We ran r²SCAN+SOC on AgTa2 in P-1, #2 and found that its DOS within ~0.4 eV of EF is 0.784 states/eV per atom.
We ran BLYP on ZrSc5Sb6 in C2/m, #12 and found that its DOS within ~0.4 eV of EF is 0.339 states/eV per atom.
When a slab model of the (001) surface of TiO2 (titania) (about 7 Å thick, with Hf for the outermost Ti) is calculated with HSE06 hybrid DFT, the electron affinity χ is 1.8 eV.
When PbCuK2N6O12 in Fmmm, #69 is calculated with optPBE-vdW, the DOS within ~0.4 eV of EF is 0.229 states/eV per atom and the highest spin magnetic moment among all atomic sites is 0.001 Bohr magnetons.